Calculated properties

Formula  Space group  Functional  Remark  E<sub>form</sub> [eV per atom]  experiment
K<sub>2</sub>B<sub>2</sub>ZrO<sub>6</sub>  R-3m  GGA-PBEsol  doubtful: it includes the strain energy of another functional's geometry  -2.69  -
Zr<sub>2</sub>Pt<sub>3</sub>S<sub>3</sub>Se<sub>7</sub>  P3m1  r2SCAN+rVV10  doubtful: it includes the strain energy of another functional's geometry  -0.93  -
chalcopyrite copper aluminum disulfide  -  SCAN  doubtful: it includes the strain energy of another functional's geometry  -0.99  -
scandium tantalate (ScTaO<sub>4</sub>)  C2/c  r²SCAN  -  -3.43  -
Heusler Ru<sub>2</sub>TiSn  -  r2SCAN+rVV10  doubtful: it includes the strain energy of another functional's geometry  -0.68  -
Mg<sub>2</sub>GeSiN<sub>4</sub>  Pc  WC  doubtful: it includes the strain energy of another functional's geometry  -0.95  -
hexagonal nickel(II) sulfide  -  PET-OMat-S (machine-learned potential)  -  -0.28  formation enthalpy -92.8 kJ/mol (NiAs type, 298 K)
B2 CaCd  -  RPBE  doubtful: it includes the strain energy of another functional's geometry  -0.35  -